First-principles data

formula	space group	theory	result
Mn5Al	Cmmm	PBEsol+DMFT	largest lasting moment of a d shell in the paramagnet 2.642 μB; largest instantaneous moment of a d shell 3.037 μB
VCo3	Pm-3m	PBEsol+DMFT	largest lasting moment of a d shell in the paramagnet 0.215 μB; largest instantaneous moment of a d shell 1.843 μB; mass enhancement of the quasiparticles 1.489
CoPtNi3Al3	P4mm	PBEsol+DMFT	largest lasting moment of a d shell in the paramagnet 0.163 μB; largest instantaneous moment of a d shell 1.326 μB; mass enhancement of the quasiparticles 1.302
B19 VPt	-	PBEsol+DMFT	largest lasting moment of a d shell in the paramagnet 0.490 μB; largest instantaneous moment of a d shell 1.974 μB; mass enhancement of the quasiparticles 1.494